Simulation summary

We ran r2SCAN+rVV10 on a sheet of ZrVTe4 (P2/m) (2 layers) (remark: doubtful) and found that its density of states within about 0.2 eV of the Fermi level is 0.361 states/eV per atom and its spin polarisation near the Fermi level is 45.10 %.

When K9Ba9Sb8Te (P1) (middle pair) is calculated with DFT (r2SCAN), the interaction energy of the pair (negative for attraction) is 0.118 eV.